Calculated properties

Calculations on a V(K)^{×} center (site 2 of 2) in orthorhombic Ag2 Bi1 K4 Sb1 (Amm2, no. 38) (32 atoms per supercell) with HSE06 hybrid DFT (remark: doubtful) yield a net spin moment of the cell of 0.998 μB.
Calculations on Au substituting for Zn in ilmenite-type ZnGeO3 (R-3) (1 in 8) with DFT-LDA yield a net spin moment of the cell of 0.999 μB and a largest spin moment on one atom of 0.502 μB.
With r2SCAN meta-GGA, we obtain for an In(Sn) center in monoclinic La2 O6 Sn1 Sr1 (P2_1/c, no. 14) (site fraction 1/4) a net spin moment of the cell of 1 μB and a largest spin moment on one atom of 0.154 μB.
Calculations on a Mo(Zr) center in monoclinic Se3 Zr1 (P2_1/m, no. 11) (site fraction 1/12) with DFT-LDA (remark: doubtful: the moment doesn't fit the electron count, so bands are partly filled on this k-mesh) yield a net spin moment of the cell of 0.831 μB and a largest spin moment on one atom of 0.704 μB.
Calculations on a neutral Hg-on-S antisite (next to 3 Cd and 1 Hg) in Cd7HgS2Se6 (P3m1) (32-atom cell) with WC yield a net spin moment of the cell of 0.000 μB and a largest spin moment on one atom of 0.000 μB.
With MS-B86bl, we obtain for an Ir(Sn) center in tetragonal O4 Sn2 Ti1 (P4_2/mbc, no. 135) (site fraction 1/8) a net spin moment of the cell of 0.999 μB and a largest spin moment on one atom of 0.697 μB.
With DFT (PBEsol), we obtain for a Co(Mg) center in calcium titanate-type MgAl2O4 (site fraction 1/6) a net spin moment of the cell of 3 μB and a largest spin moment on one atom of 2.522 μB.
With EV93, we obtain for an Al(Sb)^{×} center (site 2 of 3) in trigonal Al4 As3 In2 Sb3 (P3m1, no. 156) (48 atoms per supercell) (remark: doubtful) a net spin moment of the cell of 0.181 μB and a largest spin moment on one atom of 0.015 μB.